WO3 (Cmcm) (-3% [100] uniaxial strain) was studied in MACE-MPA-0 (machine-learned potential), where its energy relative to the unstrained cell equals 7.575 meV/atom and its uniaxial stress, positive in tension equals -5.577 GPa. Within rigid-ion Morse (force field), Ge2SnSiO8 (Immm) (-1.6% (010) biaxial strain) is found to have an energy relative to the unstrained cell of 9.109 meV/atom and a mean in-plane stress, positive in tension of -9.555 GPa. Within SevenNet-0 (machine-learned potential), Ag2AsO3F (C2/c) (-4.5% uniaxial strain along [100], other dimensions held) is found to have an energy relative to the unstrained cell of 6.007 meV/atom and a uniaxial stress, positive in tension of -2.876 GPa. Ti4NbN5 (I4/m) (-1.5% (001) biaxial strain) was studied in GFN1-xTB (tight binding), where its energy relative to the unstrained cell equals 5.282 meV/atom and its mean in-plane stress, positive in tension equals -7.329 GPa. SnWO5 (Pmc21) (-0.8% biaxial strain in the (100) plane) was studied in DFT (PBE), where its energy relative to the unstrained cell equals 0.483 meV/atom and its mean in-plane stress, positive in tension equals -0.163 GPa. Within MACE-MPA-0 (machine-learned potential), MnFe2 (C2/m) (-2.25% [100] uniaxial strain) (remark: doubtful) is found to have an energy relative to the unstrained cell of 3.483 meV/atom and a uniaxial stress, positive in tension of -4.640 GPa. Within r2SCAN meta-GGA, ordered Ga0.5Al0.5Sb (C2/m) ((001)-plane biaxial strain: +2%, cell clamped out of plane) (remark: doubtful) is found to have an energy relative to the unstrained cell of 8.248 meV/atom. Within PET-OMat-S (machine-learned potential), LiFeNbO4 (Imma) (-2.4% [100] uniaxial strain) is found to have an energy relative to the unstrained cell of 1.998 meV/atom and a uniaxial stress, positive in tension of -2.250 GPa. Within PET-OMat-S (machine-learned potential), NaLiNb2O6 (R3) (-3.6% (0001) biaxial strain) is found to have an energy relative to the unstrained cell of 19.06 meV/atom and a mean in-plane stress, positive in tension of -7.562 GPa. BiSb3SeTe5 (Cm) (+0.8% biaxial strain in the (010) plane) was studied in PBE+D3(BJ), where its energy relative to the unstrained cell equals 0.925 meV/atom and its mean in-plane stress, positive in tension equals 0.587 GPa. Within DFT (PBEsol), SnSi5Ge6 (Pmm2) (-0.5% [100] uniaxial strain) is found to have an energy relative to the unstrained cell of 0.255 meV/atom and a uniaxial stress, positive in tension of -0.663 GPa. Al2NP (R3m) (+2% uniaxial strain along [1-100], other dimensions held) was studied in DFT (PBEsol), where its energy relative to the unstrained cell equals 2.883 meV/atom and its uniaxial stress, positive in tension equals 3.383 GPa. cubic BaSnO3 (Pm-3m) ((111)-plane biaxial strain: +3%, cell clamped out of plane) was studied in rigid-ion Morse (force field), where its energy relative to the unstrained cell equals 27.09 meV/atom and its mean in-plane stress, positive in tension equals 9.597 GPa. Within SevenNet-l3i5 (machine-learned potential), ordered W0.25Mo0.75 (P2/m) (+1.5% (001) biaxial strain) is found to have an energy relative to the unstrained cell of 5.112 meV/atom and a mean in-plane stress, positive in tension of 3.368 GPa. Within DFT-LDA, WMoTe4 (P-6m2) (-0.8% biaxial strain in the (0001) plane) is found to have an energy relative to the unstrained cell of 1.833 meV/atom and a mean in-plane stress, positive in tension of -1.400 GPa. Within PET-OMAD-S (machine-learned potential), VPt2Si3 (Pmc2_1) (+1.2% (001) biaxial strain) is found to have an energy relative to the unstrained cell of 4.484 meV/atom and a mean in-plane stress, positive in tension of 4.176 GPa. Within PET-OMat-S (machine-learned potential), In2GaAlP4 (P-4m2) (-1% (001) biaxial strain) is found to have an energy relative to the unstrained cell of 1.549 meV/atom and a mean in-plane stress, positive in tension of -1.067 GPa. In2GaPAs2 (P3m1) ([0001] axis strained by +3%, remaining dimensions unchanged) was studied in DFT (PBE), where its energy relative to the unstrained cell equals 8.109 meV/atom and its uniaxial stress, positive in tension equals 3.133 GPa. Within GFN1-xTB (tight binding), Ga3Al3P4As2 (Pmm2) ([010] axis strained by +2%, remaining dimensions unchanged) is found to have an energy relative to the unstrained cell of 2.888 meV/atom and a uniaxial stress, positive in tension of 2.087 GPa. tetragonal ZrO2 (+2.4% (001) biaxial strain) was studied in DFT (PBE), where its energy relative to the unstrained cell equals 21.05 meV/atom and its mean in-plane stress, positive in tension equals 11.80 GPa. Within PET-OMAD-S (machine-learned potential), GaAlO3 (R3c) (+1.5% biaxial strain in the (10-10) plane, other dimensions held) is found to have an energy relative to the unstrained cell of 6.522 meV/atom and a mean in-plane stress, positive in tension of 7.309 GPa. An ultrathin sheet of Mo2ReS5Se (biaxially strained in plane by +0.8%) was studied in DFT (PBE), where its energy relative to the unstrained cell equals 1.218 meV/atom and its mean in-plane stress, positive in tension equals 1.103 N/m. Within DFT-LDA, Ta2O5 (Pbam) (+1.2% biaxial strain in the (010) plane) is found to have an energy relative to the unstrained cell of 0.604 meV/atom and a mean in-plane stress, positive in tension of 0.726 GPa. Within CHGNet 0.3.0 (machine-learned potential), AgCrSe2 (R3m) (+1% biaxial strain in the (0001) plane, other dimensions held) is found to have an energy relative to the unstrained cell of 1.346 meV/atom and a mean in-plane stress, positive in tension of 0.980 GPa.